First-principles data

Crystal, Symmetry, System, Functional, Remark, Result
2H-molybdenum diselenide, P6₃/mmc, "interstitial Co, with the pure elements as reservoirs", r2SCAN+rVV10 with HSE06 band edges, a lower state may be missing; not checked against measurements, formation energy (EF = Eg/2) 1.71 eV; defect charge state q (EF at midgap) 1 e
Ta₂Si (ditantalum silicide), I4/mcm, "freestanding 1.6 nm thick membrane with (110) surface orientation, made, 15 atomic layers, both faces Ta-terminated and cut 0.75 Å above the next Si layer, 300 K, current along [1-1-1]", RPBE on rescaled r2SCAN geometries, not checked against measurements, ballistic conductance per width G/W at -0.2 eV relative to the Fermi level 10.5 G₀/nm; ballistic conductance per width G/W at -0.1 eV relative to the Fermi level 11.5 G₀/nm; ballistic conductance per width G/W at +0.1 eV relative to the Fermi level 8.71 G₀/nm; ballistic conductance per width G/W at +0.2 eV relative to the Fermi level 8.56 G₀/nm
otherwise clean InAs(110), -, "reaction In(CH3)2* → InCH3* + CH3* (decomposition of an adsorbed fragment; the group's CH3 moves to a surface In atom that is three or more bonds from its site, and its In atom bonds to a surface In atom that is bonded to its site) at two bonded surface atoms (In-CH3 and As-In(CH3)2), 1.57 nm² cell", r2SCAN+rVV10, not checked against measurements, "reaction energy (ΔE_rxn) 0.36 eV; E_rxn to the product, at the best site located 0.13 eV"
β-Si3N4, P63/m, "Hf on Si's site next to interstitial O, net spin 0 μB at charge 0 and 1 μB at charge -1", HISS, a lower electronic state was found; one charge is never the lowest (negative U); one vibration describes it poorly; such values missed their lab check, "electron–phonon coupling strength (Huang–Rhys factor) in charge state 0, from the geometry of charge state -1 69; effective mode energy in charge state 0, one-dimensional 0/-1 configuration coordinate 44 meV; electron–phonon coupling strength (Huang–Rhys factor) in charge state -1, from the geometry of charge state 0 55; effective mode energy in charge state -1, one-dimensional 0/-1 configuration coordinate 51 meV"
an intermediate of the gas-phase reaction CoCp2 + Si(OCH3)(OSiH3)3 → Co(CH3O)Cp + Si(OSiH3)3(cyclo[CHCHCHCHCH]), -, "doublet, with both the old and the new bonds; second reactant: a molecular model of a methoxy group; surface modeled: silica", PBE0-D3(BJ)//ωB97X-D3(BJ), not checked against measurements, enthalpy change from the free reactants at 298 K 122.0 kJ mol⁻¹
Ru(C2H5)Cp(CO)2 adsorbed on Ru(10-15) precovered with 1.8 (Cp) per nm², -, 1.69 nm² cell, optB88-vdW//rev-vdW-DF2, the same calculation in rev-vdW-DF2 missed its lab check on clean surfaces; it binds differently on the clean surface, "E_ads − E_ads(clean surface), positive if weaker 0.14 eV"
the gas-phase ligand exchange MoCl5 + In(CH3)3 → Mo(CH3)Cl4 + In(CH3)2Cl, -, -, CCSD(T)//ωB97X-D3(BJ), not checked against measurements, enthalpy change from reactants to products at 298 K -82.5 kJ mol⁻¹
"O/GaAs(110) (single adatom, bare surface)", -, -, transition-state theory on r2SCAN+rVV10, this method missed its lab check on barriers; the saddle lies beneath the surface, "rate constant k_hop(25 °C) per path, second easiest direction 8.9e-22 s⁻¹; rate constant k_hop(100 °C) per path, second easiest direction 5.9e-15 s⁻¹; rate constant k_hop(250 °C) per path, second easiest direction 3.6e-07 s⁻¹; rate constant k_hop(400 °C) per path, second easiest direction 0.0074 s⁻¹"
La_Hf substitution in the TiN(001)/amorphous HfO₂/TiN(001) sandwich, -, "2.5 Å from the electrode's outer plane at interface 1, at a site bonded to 1 N + 5 O, 8.6×10¹³ per cm²", PBEsol, one site in one model; includes a wider rearrangement of the stack; another form of the defect shifts it differently; only its sign was checked against measurements, "change in electron barrier height, ΔΦB,n (positive = higher EWF) 0.35 eV"
diffusion of subsurface O toward the stepped Ir(211) surface, -, "the most weakly bound atom of an adsorbed layer of 5.5 O atoms/nm² (4 per cell), with the others left on the surface, from its most stable site 2.15 to 4.3 Å deep to that up to 2.15 Å deep", r2SCAN+rVV10 on rescaled rev-vdW-DF2 geometries, not checked against measurements, "energy barrier for the entire pathway, neglecting zero-point vibrational energy 2.29 eV"
N₂O* dissociation to NO* and N* on the Mo(110) surface at a Cp precoverage of 2.3 nm⁻², -, 1.75 nm² cell, r2SCAN+rVV10//rev-vdW-DF2, the same calculation in rev-vdW-DF2 missed its lab check on clean surfaces' barriers; the clean surface's cell may differ in width; the clean surface's value is doubtful, "ΔEa,app (covered − clean), with gas-phase reference states -0.42 eV"
"Ge(100)-(2×1), with one SH and one H on each dimer, and every SH on the same side of the row", -, "surface S atom (bonded to H and Ge, and to Zn of the adsorbate; 0.2 Å below the adsorbate-free surface's top heavy atom) beside the adsorbed product of the step S-H* + ZnEt2 → S-ZnEt* + C2H6, coverage 0.78 per nm²", r2SCAN on r2SCAN+rVV10 geometries, the product may have lower forms, net Bader charge of the sulfur atom in the ground state -0.37 e; q_Bader(S) with the core hole (hole charge included) -0.30 e
a-Al₂O₃/(2̄01) β-Ga₂O₃ heterostructure, -, Ga atom (bonded to 3 O at 1.88 to 2.08 Å and 1 Ga at 2.61 Å; 1.5 Å from the defect's centre; 0.7 Å into the β-Ga2O3 from the interface) at an O vacancy (charge 0; 0.8 Å into the β-Ga2O3 from the interface) in a stack, PBEsol ΔSCF on HSE06 geometries, atoms' shifts narrowly missed their lab check; one small model of the interface; the glass has partly ordered, shift in Ga 2p binding energy relative to the average Ga 2p line in pristine β-Ga₂O₃ -0.55 eV; initial-state part of the Ga 2p shift (relative to the mean line inside the β-Ga2O3 without the defect) 0.14 eV; final-state (screening) part of the Ga 2p shift (relative to the mean line inside the β-Ga2O3 without the defect) -0.69 eV
Mo_Al substitutional defect at the Al₃Sc(111)/Ru(0001) coincidence-lattice interface, -, "one solute atom per 0.87 nm², matched at 3:13 surface cells, rotated by 16.1°, Ru strained by 2.7% and 2.7%", r2SCAN, "not checked against measurements; an idealized interface, with no sites tried inside the Ru; the conductor would break within itself first", "free-surface segregation energy from a substitutional site in bulk Al₃Sc (negative if bound), solute on the Al₃Sc fracture surface 0.12 eV"
amorphous Ga-Zn mixed oxide with a molar Ga-to-Zn ratio of 2:1, -, "O atom (bonded to 3 Ga; 3.32 Å from the defect) at an O vacancy (charge 0; the missing O was bonded to 2 Ga and 2 Zn; nearest metals Zn at 1.6 Å, Zn at 1.6 Å, Ga at 1.9 Å, Ga at 2.5 Å and Ga at 3.5 Å)", r2SCAN, not checked against measurements; a learned potential made the glass; with the core hole its sign may differ, "ΔEB(O 1s, initial state) with respect to the pristine-film O average -0.20 eV; ΔEB(O 1s, initial state) with respect to the same site in the defect-free cell 0.19 eV"
clean bixbyite-type Y₂O₃(111), -, "etch step *Y + *OH + HBr(g) → *Y-Br + H2O(g) (HBr turning OH into H2O; once the site has reacted with 1 HBr), 1.94 nm² cell", HSE06-D3(BJ)//r2SCAN+rVV10, not checked against measurements, "activation barrier relative to the adsorbed reactants 0.47 eV; ETS (relative to separated reactants) 0.05 eV; reverse activation barrier with respect to the adsorbed final state 1.25 eV; overall energy barrier (largest increase from any state to a subsequent one, including desorption) 0.62 eV"
short-circuited CoAl(110)/wurtzite AlN(0001)/CoAl(110) capacitor, -, "8 cation planes thick, CsCl-type CoAl strained to fit the film, abrupt single-domain model, polarized from bottom to top, with one N vacancy in the outermost layer at the bottom interface, one per 42 Å², neutral cell", RPBE on r2SCAN+rVV10 geometries, not checked against measurements, uncorrected E_vac relative to N₂ at 0 K 2.28 eV
tetragonal STO, -, "Os-for-Ti substitution, net spin 2 μB at charge 0 and 1 μB at charge -1", DD-r2SCAN, depends on the cell's size; may include a distortion of the host itself; such values missed their lab check, vertical optical transition energy for electron ionization at q = -1 1.36 eV; classical (Franck-Condon) emission energy for radiative hole capture at charge -1 2.39 eV
monoclinic zirconium dioxide, -, "Pt-for-Zr substitution, charge +1, spin 1/2, about C1 symmetry, nucleus: O with 1 Pt at 2.00 Å and 3 Zr at 2.18 to 2.34 Å, 3.93 Å from the atom with the most spin", r2SCAN on HSE06 geometries, -, CQ(¹⁷O) -5.76 MHz; atomic spin population (Voronoi partitioning) 0.032 electrons
non-crystalline InGaZnO₄, -, "one N2 molecule, at one cell's lowest site, centred 2.12 Å from the nearest atom of the undisturbed glass, closest contact N to Zn 2.06 Å", rev-vdW-DF2 on r2SCAN+rVV10 geometries, not checked against measurements; a learned potential made the glass; bonds of the glass change, "E_sol (vs. free gas, < 0 if bound) 1.29 eV"
cubic cadmium telluride, -, "interstitial Mg, with the pure elements as reservoirs", r2SCAN+rVV10 with HSE06 band edges, a lower state may be missing; not checked against measurements, formation energy (EF = Eg/2) -0.29 eV; defect charge state q (EF at midgap) 2 e
homogeneous gas reaction in which SiHF₃ and SiH₄ swap ligands to yield SiH₂F₂ and SiH₃F, -, -, r2SCAN-D4//ωB97X-D3(BJ), not checked against measurements, enthalpy change from reactants to products at 298 K 39.1 kJ mol⁻¹
c-boron nitride, -, "Cu-for-B substitution, charge 0, spin 1, about C2v symmetry, nucleus: Cu with 4 N at 1.79 to 1.82 Å, part of the defect and with the most spin", HSE06, not checked against measurements, CQ(⁶³Cu) -84.7 MHz; asymmetry of the EFG tensor 0.82
amorphous GeS2, -, "reaction S-S + H2O → S-OH + H-S of one molecule with one S-S bond, at one 2.05 Å bond picked for a low product, with the attacked S bonded to 2 S, and the leaving S to 1 S and 1 Ge at an angle of 98° to the bond", r2SCAN+rVV10, "barely checked against measurements; a learned potential made the glass; probably about 0.2 eV too low, to judge by coupled cluster on molecules", ETS (vs. free gas + empty glass) 1.83 eV; barrier height from the molecule's lowest-energy configuration adjacent to the bond 2.25 eV
ZrSi₂ (zirconium disilicide), Cmcm, interstitial Zn, optB86b-vdW on r2SCAN geometries, not checked against measurements, solution energy of Zn relative to bulk Zn 2.15 eV
subsurface Cl migration toward the (110) surface of Rh, -, "1.6 Cl atoms/nm², from its most stable site 2.15 to 4.3 Å deep to that on the surface", RPBE on rescaled rev-vdW-DF2 geometries, "not checked against measurements; metastable, as a structure with a displaced host atom lies over 1 eV lower; a lower route may have been missed", "energy barrier for the entire pathway, neglecting zero-point vibrational energy 0.23 eV"
2H-MoS₂ (P63/mmc) substitutionally doped with phosphorus to 5.8×10²⁰ cm⁻³ (1.56% of the sulfur sites), -, "bulk layered crystal, periodic array of neutral dopants, at the undoped r2SCAN+rVV10 lattice, no spin-orbit coupling", HSE06 on r2SCAN+rVV10 geometries, not checked against measurements, Fermi level position below the valence band maximum of the undoped host at the same hole concentration with a jellium background 0.356 eV
α-quartz SiO2(10-10) with 7.6 vicinal silanols per nm², -, "B atom (bonded to 3 Cl, and to O of the surface) of intact adsorbed BCl3, coverage 0.76 per nm²", r2SCAN ΔSCF on r2SCAN+rVV10 geometries, not checked against measurements, "B 1s XPS peak shift in binding energy, referenced to B with 3 bonded Cl neighbours in BCl₃ vapour -0.99 eV; initial-state contribution to the B 1s core-level shift relative to B bonded to 3 Cl in gas-phase BCl₃ -0.09 eV; screening term in ΔEB(B 1s) relative to B bound to 3 Cl in BCl₃(g) -0.90 eV"
amorphous In-Ga oxide (In:Ga = 1:2), -, "Ga atom (bonded to 5 O; 3.93 Å from the defect) at interstitial H (charge -1; as a hydroxyl; nearest metals Ga at 2.4 Å, Ga at 2.5 Å, Ga at 2.8 Å, In at 2.9 Å and In at 3.2 Å)", r2SCAN, "not checked against measurements; a learned potential made the glass; metals trap two of the electrons, and in HSE06 such forms are almost never as stable as charge +1; includes a lasting rearrangement of the glass; without the cell's charged background, about 0.2 eV higher per unit of positive charge; with the core hole its sign may differ", "ΔEB(Ga 1s, initial state) with respect to the pristine-film Ga average -0.28 eV; ΔEB(Ga 1s, initial state) with respect to the same site in the defect-free cell 0.17 eV"
one N atom on free-standing monolayer h-BN with a four-atom hole (one N and its three neighbours) whose 6 rim atoms each carry one H, -, -, HSE06-D3(BJ) on r2SCAN+rVV10 geometries, barely checked against measurements; a lower state that displaces an atom of the sheet isn't counted, "Eb (most stable site, vs. free atom, positive when bound) 1.58 eV; deepest-site energy with respect to half a N₂ molecule 3.29 eV; change in adsorption energy from the pristine sheet to the deepest site, negative if more strongly bound -1.38 eV"
TiC (titanium monocarbide), Fm3̄m, Rh-for-C substitution, RPBE on r2SCAN geometries, not checked against measurements, "defect formation energy of dissolved Rh, carbon chemical potential from diamond, Rh from its bulk 4.76 eV"
TiB2, P6/mmm, Cr on Ti's site, r2SCAN, not checked against measurements; may not be converged with the cell's size, "Cr impurity formation energy, referenced to bulk Cr and bulk Ti 2.81 eV"